First-principles data

In2O3 in the Ia-3 structure with 3.12% substitution of In by Te (9.5×10²⁰ cm⁻³), periodic array of neutral dopants, site beside 6 O, at the undoped r2SCAN lattice, lowest competing form, site symmetry -3 by r2SCAN meta-GGA (remark: not checked against measurements) => ΔE relative to the preferred form with site symmetry 3 0.13 eV, mean radius R1 of the first coordination shell of Te 2.176 Å, deviation of the tellurium position from the ideal site 0.00 Å